Crystal	Symmetry	System	Theory	Remark	Result
rock-salt calcium sulfide	Fm-3m, #225	at 1 GPa	DFT-PBEsol	-	stiffness matrix element C44 33.75 GPa; VRH Poisson's ratio 0.230; isotropic aggregate VP 6.747 km/s; isotropic aggregate VS 3.995 km/s; elastic Debye temperature θD 469.8 K
GaAl₂P₂As	I-4m2, #119	-	GFN1-xTB (tight binding)	-	stiffness matrix element C44 45.06 GPa; VRH Poisson's ratio 0.282; empirically estimated Vickers hardness 5.248 GPa; isotropic aggregate VP 5.883 km/s; isotropic aggregate VS 3.241 km/s; elastic Debye temperature θD 385.0 K
PdAuGaSb	P3m1, #156	-	PET-OMAD-S (machine-learned potential)	-	stiffness matrix element C44 33.27 GPa; VRH Poisson's ratio 0.397; isotropic aggregate VP 3.614 km/s; isotropic aggregate VS 1.492 km/s; elastic Debye temperature θD 186.8 K
SrGaGeH	P3m1, #156	-	PET-OMAD-S (machine-learned potential)	-	stiffness matrix element C44 36.33 GPa; VRH Poisson's ratio 0.224; isotropic aggregate VP 4.242 km/s; isotropic aggregate VS 2.529 km/s; elastic Debye temperature θD 314.9 K
Sr₂ZnN₂	I4/mmm, #139	-	DFT-PBEsol	-	stiffness matrix element C44 22.41 GPa; VRH Poisson's ratio 0.280; isotropic aggregate VP 5.050 km/s; isotropic aggregate VS 2.793 km/s; elastic Debye temperature θD 350.4 K
AuAg₂Sb	P-3m1, #164	-	PET-MAD-S 1.6 (machine-learned potential)	-	stiffness matrix element C44 8.06 GPa; VRH Poisson's ratio 0.448; isotropic aggregate VP 2.957 km/s; isotropic aggregate VS 0.911 km/s; elastic Debye temperature θD 113.8 K
InB₂N₂P	I-4m2, #119	-	MACE-MPA-0 (machine-learned potential)	doubtful: it relaxed to a cell whose proportions differ from the given one's by over 8%	stiffness matrix element C44 74.74 GPa; VRH Poisson's ratio 0.341; empirically estimated Vickers hardness 8.795 GPa; isotropic aggregate VP 6.875 km/s; isotropic aggregate VS 3.381 km/s; elastic Debye temperature θD 514.3 K
KSnBi	P63mc	-	PET-OMAD-S (machine-learned potential)	-	stiffness matrix element C44 12.16 GPa; VRH Poisson's ratio 0.264; isotropic aggregate VP 2.524 km/s; isotropic aggregate VS 1.430 km/s; elastic Debye temperature θD 141.3 K